Simulation summary

Ge(111), with one H on each top Ge atom, etch step (*Ge)GeH3 + H2O(g) → *GeH + GeH3(OH)(g) (H2O breaking the last Ge-Ge back bond), 1.25 nm² cell / transition-state theory on HSE06-D3(BJ)//r2SCAN+rVV10 with a ωB97M-V cluster correction (remark: r2SCAN+rVV10 missed its lab check on barriers) / log10 reaction rate (s⁻¹ per free site, from gas, 1 Torr, 25 °C) -26.2 / log10 reaction rate (s⁻¹ per free site, from gas, 1 Torr, 250 °C) -14.2 / log10 reaction rate (s⁻¹ per free site, from gas, 1 Torr, 600 °C) -7.8 / log10 k (k in s⁻¹, reaction from the adsorbed state, 25 °C) -18.2
hydroxylated α-cristobalite SiO2(101) (single silanols, 4.9 OH/nm²), reaction Ge-O-H* + InMe3 → Ge-O-InMe2* + CH4 (next cycle's ligand exchange; following O-H* + GeCl4 → O-GeCl3* + HCl and then O-GeCl3* + H2O → O-GeCl2(OH)* + HCl and then O-GeCl2(OH)* + H2O → O-GeCl(OH)2* + HCl and then O-GeCl(OH)2* + H2O → O-Ge(OH)3* + HCl; the grafted Ge is bonded to one O of the surface), 1.63 nm² cell / transition-state theory on HSE06-D3(BJ)//r2SCAN+rVV10 (remark: r2SCAN+rVV10 missed its lab check on barriers) / log10 reaction rate (s⁻¹ per free site, from the gas, 1 Torr, 100 °C) 3.5 / log10 reaction rate (s⁻¹ per free site, from the gas, 1 Torr, 200 °C) 2.9 / log10 reaction rate (s⁻¹ per free site, from the gas, 1 Torr, 300 °C) 2.5 / log10 reaction rate (s⁻¹ per free site, from the gas, 1 Torr, 400 °C) 2.2 / base-10 logarithm of the forward reaction rate constant (s⁻¹) from the adsorbed complex at 100 °C 4.5 / base-10 logarithm of the forward reaction rate constant (s⁻¹) from the adsorbed complex at 200 °C 6.2
Si(100)-(2×1), with one H on each dimer atom, etch step Br2(g) → Br (held as an anion, near the surface but with no covalent bond to it) + Br (on a further Si and a further Si), with the surface's Si-Si parted (the first reaction of Br2 near the Si-Si back bond of (*Si)2(*SiH)SiBr), 1.18 nm² cell / transition-state theory on r2SCAN+rVV10 (remark: this method missed its lab check on barriers; another bond may react more easily) / log10 reaction rate (s⁻¹ per free site, from gas, 1 Torr, 25 °C) 0.6 / log10 reaction rate (s⁻¹ per free site, from gas, 1 Torr, 250 °C) 1.0 / log10 reaction rate (s⁻¹ per free site, from gas, 1 Torr, 600 °C) 1.4 / log10 k (k in s⁻¹, reaction from the adsorbed state, 25 °C) 5.5 / log10 k (k in s⁻¹, reaction from the adsorbed state, 250 °C) 8.2 / log10 k (k in s⁻¹, reaction from the adsorbed state, 600 °C) 9.6
hydroxylated bixbyite In2O3(111), with 3.4 bridging OH per nm², reaction OH* + NH3 → NH2* + H2O (surface group's replacement), 1.78 nm² cell / transition-state theory on RPBE//r2SCAN+rVV10 (remark: not checked against measurements; the barrier may be largely the molecule's release from another site) / base-10 logarithm of the per-site rate (s⁻¹, per free site) of barrier crossing from the gas at 1 Torr and 200 °C -3.7 / base-10 logarithm of the per-site rate (s⁻¹, per free site) of barrier crossing from the gas at 1 Torr and 300 °C -2.7 / base-10 logarithm of the per-site rate (s⁻¹, per free site) of barrier crossing from the gas at 1 Torr and 400 °C -2.0 / log10 of the surface reaction rate constant in s⁻¹, starting from the adsorbed state, at 100 °C 0.0 / log10 of the surface reaction rate constant in s⁻¹, starting from the adsorbed state, at 200 °C 2.7 / log10 of the surface reaction rate constant in s⁻¹, starting from the adsorbed state, at 300 °C 4.4
clean Ge(001)-2×1, reaction H2O(g) → OH* + H* (dissociative adsorption; OH goes to the Ge atom and H to the Sn atom) at the two atoms of one dimer (bare Ge and bare Sn), 2.56 nm² cell / transition-state theory on HSE06-D3(BJ)//r2SCAN+rVV10 (remark: r2SCAN+rVV10 missed its lab check on barriers) / base-10 logarithm of the per-site rate (s⁻¹, per free site) of barrier crossing from the gas at 1 Torr and 300 °C -3.7 / base-10 logarithm of the per-site rate (s⁻¹, per free site) of barrier crossing from the gas at 1 Torr and 400 °C -2.8 / base-10 logarithm of the per-site rate (s⁻¹, per free site) of barrier crossing from the gas at 1 Torr and 500 °C -2.1 / log10 of the surface reaction rate constant in s⁻¹, starting from the adsorbed state, at 300 °C 1.8 / log10 of the surface reaction rate constant in s⁻¹, starting from the adsorbed state, at 400 °C 3.3 / log10 of the surface reaction rate constant in s⁻¹, starting from the adsorbed state, at 500 °C 4.5
(100) HfF4 surface, ligand transfer F* + CCl4 → Cl* + CFCl3, which hands Cl to a top Hf atom (originally bonded to 6 F), 1.52 nm² cell / transition-state theory on r2SCAN+rVV10 (remark: this method missed its lab check on barriers; the products lie above the transition state) / log10 of the rate per empty site in s⁻¹ for gas-phase reactant at 1 Torr crossing the barrier at 150 °C 2.5 / log10 of the rate per empty site in s⁻¹ for gas-phase reactant at 1 Torr crossing the barrier at 250 °C 2.3 / log10 of the rate per empty site in s⁻¹ for gas-phase reactant at 1 Torr crossing the barrier at 350 °C 2.2 / log10 of the surface reaction rate constant in s⁻¹ at 150 °C, from the adsorbed state 9.0 / log10 of the surface reaction rate constant in s⁻¹ at 250 °C, from the adsorbed state 9.6 / log10 of the surface reaction rate constant in s⁻¹ at 350 °C, from the adsorbed state 10.1
fluorinated anatase TiO2(101) with 5.2 terminal and 5.2 bridging F per nm², etch step *TiF2 + HCl(g) → *TiF2-Cl + H (on 1 O) (HCl splitting its H-Cl bond), 1.16 nm² cell / transition-state theory on HSE06-D3(BJ)//r2SCAN+rVV10 (remark: not checked against measurements) / log10 reaction rate (s⁻¹ per free site, from gas, 1 Torr, 25 °C) -20.5 / log10 reaction rate (s⁻¹ per free site, from gas, 1 Torr, 250 °C) -10.7 / log10 reaction rate (s⁻¹ per free site, from gas, 1 Torr, 600 °C) -5.4 / log10 k (k in s⁻¹, reaction from the adsorbed state, 25 °C) -15.0 / log10 k (k in s⁻¹, reaction from the adsorbed state, 250 °C) -4.1
β-Si3N4(0001) with 6.0 Cl and 6.0 NH per nm², etch step (*N)SiCl3 + Cl2(g) → *NCl + SiCl4(g) (Cl2 breaking the last Si-N back bond; once the site has reacted with 2 HCl), 1.50 nm² cell / transition-state theory on rev-vdW-DF2//r2SCAN+rVV10 (remark: r2SCAN+rVV10 missed its lab check on barriers; a lower path may exist; includes the strain of a crowded layer) / log10 reaction rate (s⁻¹ per free site, from gas, 1 Torr, 25 °C) -24.6 / log10 reaction rate (s⁻¹ per free site, from gas, 1 Torr, 250 °C) -13.1 / log10 reaction rate (s⁻¹ per free site, from gas, 1 Torr, 600 °C) -6.8 / log10 k (k in s⁻¹, reaction from the adsorbed state, 25 °C) -18.3 / log10 k (k in s⁻¹, reaction from the adsorbed state, 250 °C) -5.5
stepped 4H-SiC(000-1) surface with bilayer steps, H-terminated except at the reaction site, reaction H(g) + CH3* → CH4(g) (abstraction by a radical) at a surface Si atom at a step's edge, a neighbouring Si bears H, 2.62 nm² cell / transition-state theory on HSE06-D3(BJ)//r2SCAN+rVV10 (remark: r2SCAN+rVV10 missed its lab check on barriers) / base-10 logarithm of the per-site rate (s⁻¹, per free site) of barrier crossing from the gas at 1 Torr and 1100 °C 2.3 / base-10 logarithm of the per-site rate (s⁻¹, per free site) of barrier crossing from the gas at 1 Torr and 1350 °C 2.8 / base-10 logarithm of the per-site rate (s⁻¹, per free site) of barrier crossing from the gas at 1 Torr and 1600 °C 3.2
bare monoclinic HfO2(001), etch step CH2F2(g) → CH2F (on 1 Hf and 1 O) + F (on 2 Hf), with the surface's Hf-O parted (CH2F2 breaking its C-F bond), 1.06 nm² cell / transition-state theory on HSE06-D3(BJ)//r2SCAN+rVV10 (remark: not checked against measurements; the surface is metastable, as it has a lower form) / log10 of the rate per empty site in s⁻¹ for gas-phase reactant at 1 Torr crossing the barrier at 25 °C -8.3 / log10 of the rate per empty site in s⁻¹ for gas-phase reactant at 1 Torr crossing the barrier at 250 °C -4.2 / log10 of the rate per empty site in s⁻¹ for gas-phase reactant at 1 Torr crossing the barrier at 600 °C -1.7 / log10 of the surface reaction rate constant in s⁻¹ at 25 °C, from the adsorbed state -7.3 / log10 of the surface reaction rate constant in s⁻¹ at 250 °C, from the adsorbed state 1.1 / log10 of the surface reaction rate constant in s⁻¹ at 600 °C, from the adsorbed state 5.6
adsorbate-free amorphous Al2O3, etch step CHF3(g) → CF2 (near the surface, with no covalent bond to it) + F (on 1 Al) + H (on 1 O) (CHF3 breaking its C-F bond), 1.11 nm² cell / transition-state theory on rev-vdW-DF2//r2SCAN+rVV10 (remark: not checked against measurements; one patch of a glass that a learned potential made; other bonds change too) / log10 reaction rate (s⁻¹ per free site, from gas, 1 Torr, 25 °C) 3.4 / log10 reaction rate (s⁻¹ per free site, from gas, 1 Torr, 250 °C) 2.7 / log10 reaction rate (s⁻¹ per free site, from gas, 1 Torr, 600 °C) 2.6 / log10 k (k in s⁻¹, reaction from the adsorbed state, 25 °C) 6.5 / log10 k (k in s⁻¹, reaction from the adsorbed state, 250 °C) 9.2 / log10 k (k in s⁻¹, reaction from the adsorbed state, 600 °C) 10.7
clean InAs(110), reaction Sb(CH3)3(g) → Sb(CH3)2* + CH3* (dissociative adsorption; Sb(CH3)2 goes to the As atom and CH3 to the In atom) at two bonded surface atoms (bare In and bare As), 1.57 nm² cell / transition-state theory on rev-vdW-DF2//r2SCAN+rVV10 (remark: r2SCAN+rVV10 missed its lab check on barriers; a higher saddle may lie on the way) / base-10 logarithm of the per-site rate (s⁻¹, per free site) of barrier crossing from the gas at 1 Torr and 400 °C -7.3 / base-10 logarithm of the per-site rate (s⁻¹, per free site) of barrier crossing from the gas at 1 Torr and 550 °C -5.8 / base-10 logarithm of the per-site rate (s⁻¹, per free site) of barrier crossing from the gas at 1 Torr and 700 °C -4.7 / log10 of the surface reaction rate constant in s⁻¹, starting from the adsorbed state, at 400 °C -0.8 / log10 of the surface reaction rate constant in s⁻¹, starting from the adsorbed state, at 550 °C 1.7 / log10 of the surface reaction rate constant in s⁻¹, starting from the adsorbed state, at 700 °C 3.4